First-principles data

Calculations on BaTi2F10 (C2/c) with r2SCAN with HSE06 band edges (remark: only lower bounds) yield an n-type doping limit below the CBM of 0.04 eV.
With r2SCAN+rVV10 with HSE06 band edges, we obtain for InBiS3 (No. 62) an n-type doping limit below the CBM of -0.08 eV.
With r2SCAN with HSE06 band edges, we obtain for Ti2Nd2O5S2 (No. 139) an n-type doping limit below the CBM of -0.80 eV.
With r2SCAN+rVV10 with HSE06 band edges, we obtain for Au2SrS2 (No. 141) an n-type doping limit below the CBM of 0.92 eV.